r²SCAN predicts that SnPbSi2O8 (Cmm2) has a ΔHf of -1.99 eV per atom.
MS-B86bl gives SrCaAg4S4 (C2/m) a ΔHf of -0.82 eV per atom.
r²SCAN predicts that KAg2AsCl6 (R-3) has a ΔHf of -1.00 eV per atom.
PBEsol gives Au2ZnGeTe4 (I-4) a ΔHf of -0.09 eV per atom.
SCAN+rVV10 predicts that Nb2VAl3 (C2/m) has a ΔHf of -0.32 eV per atom.
PBEsol predicts that LaBiCu2O2Te2 (P4mm) has a ΔHf of -1.23 eV per atom.
r²SCAN gives Ga4AlAs5 (I-4m2) a ΔHf of -0.49 eV per atom.
r²SCAN predicts that BeZn4SSe4 (R3m) has a ΔHf of -0.87 eV per atom.
LDA gives PdIn2 (I4/mcm) (remark: doubtful: it includes the strain energy of another functional's geometry) a ΔHf of -0.42 eV per atom.
MS-PBEl gives SrAs2Se2S2 (P1) a ΔHf of -0.67 eV per atom.
LDA gives Cs3RbTl2In2Te4 (Pm) a ΔHf of -0.63 eV per atom.
PET-OMat-S (machine-learned potential) gives La2MgScNi4Ga4 (C2/m) a ΔHf of -0.54 eV per atom.